With PBEsol+DMFT at 600 K with a fixed double counting, paramagnetic, we obtain for Mn5GeB2 (I4/mcm) a band gap of the paramagnetic state from DMFT of 0.0 eV, a largest instantaneous local magnetic moment along one axis from DMFT of 2.51 μB and a local magnetic moment at long times in dynamical mean-field theory of 1.66 μB.
With r2SCAN+DMFT at 600 K with a fixed double counting, paramagnetic, we obtain for FeCoB2 (P21/m, no. 11) (double counting: fixed, bands: r2scan, kelvin: 600) a band gap of the paramagnetic state from DMFT of 0.0 eV, a maximum single-axis long-lived local moment of the paramagnetic phase from DMFT of 0.63 μB and a largest instantaneous local magnetic moment along one axis from DMFT of 1.80 μB.